Within r2SCAN, C1 Si1 Zr3 [Cmcm] is found to have a bulk modulus of 156 GPa.
Within r2SCAN, Cd2 Te3 Zn1 [Imm2] is found to have a formation energy of -0.56 eV per atom.